Crystal; Symmetry; System; Method; Remark; Result; experiment
trigonal RbCrVCl6; P-31c; biaxial ε∥ = +1.5%, (0001) plane; TASK; -; net moment 0.67 μB per atom; -
cubic KLaTa2O6; Fm-3m; -; SCAN; -; volume 12.9 Å³ per atom; -
tetragonal MgAg2SnSe4; I-42m; biaxial ε∥ = -1.5%, (110) plane; r²SCAN; -; theoretical band gap 0.41 eV; -
Co3Mn2Pd2Ni; P-4m2; -; WC; -; "density of states within about 0.2 eV of the Fermi level 1.576 states/eV per atom; spin polarisation near the Fermi level -12.72 %; largest spin moment on one atom 2.901 μB"; -
trigonal HfZrTiSe6; P312; -; r²SCAN+rVV10; -; "lattice constant a 6.417 Å; lattice constant c 6.161 Å; density 5.981 g/cm³; mean distance to the nearest neighbour 2.603 Å"; -
trigonal Fe2In3; P-3m1; biaxial ε∥ = -1%, (0001) plane; HSE06; -; theoretical band gap 0.00 eV; -
trigonal TiMoNbO6; P-31c; -; MACE-MPA-0 (machine-learned potential); not the ground state; lowest optical phonon at the zone centre (negative if imaginary) -72.69 cm⁻¹; -
orthorhombic Cu6MgGe; Cmmm; Cmmm configuration; PET-OMat-S (machine-learned potential); -; volume 13.0 Å³ per atom; -
cubic SnC2N4; Pn-3m; -; r²SCAN+rVV10; -; mean electron mass 1.12 electron masses; -
trigonal In3AsSb2; P-3m1; ordered, space group P-3m1, 33% unlike pairs; r²SCAN; -; theoretical band gap 0.00 eV; -
tetragonal ZrS (zirconium monosulfide); P4/nmm; uniaxial strain ε = -1% along [100]; r²SCAN; -; theoretical band gap 0.00 eV; unstrained ZrS (NaCl type, Fm-3m): band gap = 0 eV (a metal, no gap)
triclinic CoAg2Sb8; P-1; -; LDA; -; theoretical band gap 0.00 eV; -
B2 MnPd; Pm-3m; -2% biaxial strain in the (111) plane; HSE06; not the ground state; theoretical band gap 0.00 eV; unstrained MnPd (P4/mmm): band gap = 0 eV (metallic, no gap)
tetragonal potassium manganese fluoride; I4/mcm; uniaxial strain ε = -1.5% along [001]; GGA-PBEsol; not the ground state; "lattice constant a 5.899 Å; lattice constant c 8.291 Å; density 3.478 g/cm³; mean distance to the nearest neighbour 2.220 Å; shortest distance from F to its first shell of neighbours 2.073 Å; longest distance from F to its first shell of neighbours 2.104 Å"; "unstrained KMnF3 (perovskite, Pm-3m): density = 3.38 g/cm³ (X-ray density); unstrained KMnF3 (tetragonal, below Tc1, I4/mcm): a = 5.885, c = 8.376 Å (95 K)"
monoclinic C6H4ClNO; P21; -; rVV10; -; volume 11.4 Å³ per atom; -
inverse Heusler Mn2CoGe; -; biaxial ε∥ = -2.25%, (001) plane; PBEsol+DMFT; -; "largest lasting moment of a d shell in the paramagnet 2.707 μB; largest instantaneous moment of a d shell 3.048 μB"; -